Computed values

| compound | space group | system | method | remark | result |
|---|---|---|---|---|---|
| Cd2 S2 Se1 Zn1 | P3m1, #156 | In replacing Zn, 1 in 4 | DFT-PBEsol | doubtful: it includes the strain energy of another functional's geometry | substitution energy E_sub 0.71 eV |
| epsilon-Fe2N-type tungsten semicarbide | - | B replacing C (site 1 of 2), 1 in 9 | DFT-PBE | - | density of states within about 0.4 eV of the Fermi energy 0.538 states/eV per atom |
| zinc-blende cuprous iodide | - | (110) face, 19.0 Å film | DFT (LDA) | doubtful: it includes the strain energy of another functional's geometry | surface energy per unit area 0.25 J/m2 |
| As2 S9 Sb1 Tl9 | P3m1, #156 | - | DFT (LDA) | doubtful: it includes the strain energy of another functional's geometry | excess enthalpy over a mechanical mixture of R3m Tl3AsS3 and R3m Tl3SbS3 2.626 meV atom⁻¹ |